Computed values

According to GFN1-xTB (tight binding), Ge₁₈SnC₅ in P31m, trigonal (remark: doubtful: the cell and its end members may not have kept one structure) has an energy relative to the composition-weighted average of Ge₃Sn and Ge₃C in their P3m1 forms of 1.725 meV per atom.

According to GGA-PBE, the (100) surface plane of Na₂HgO₂ in I4/mmm, tetragonal (6.9 Å thick) has a calculated E_g of 0.93 eV.

According to GGA-PBEsol, a Hf-on-Ti substitution (Hf_{Ti}) in C14 TiMn₂ (with 8.33% hafnium) has a cell parameter a of 4.686 Å, a unit-cell parameter c of 7.744 Å, an average distance from the impurity site to the 16 nearest atoms of 2.815 Å and a lattice volume change on a per-atom basis of 0.894 %.

At the LAK level, SiGe₃C₂O₂S₂ in P1, triclinic (remark: doubtful: it includes the strain energy of another functional's geometry) shows an enthalpy of formation of -0.44 eV atom⁻¹.

At the DFT-LDA level, the (001) surface plane of fcc nickel monohydride (5.5 Å thick) (remark: doubtful) shows an electronic density of states near the Fermi level (within about 0.2 eV) of 0.577 states/eV per atom.

At the DFT-LDA level, a sheet of GeSb₂SeTe₃ in R3m, rhombohedral (1-layer) shows a calculated smallest valence-to-conduction band gap at the same k-point of 0.466 eV.

According to GGA-PBEsol, Ta₄VC₅ in R3̄m, rhombohedral has a cell parameter a of 3.109 Å and a unit-cell parameter c of 37.75 Å.

According to rev-vdW-DF2, a sheet of PbO-type ferrous telluride (number of layers: 2) has an average nearest-neighbour interatomic distance of 2.558 Å, a z_max − z_min of the atomic positions of 10.24 Å and an average layer spacing d_avg of 6.552 Å.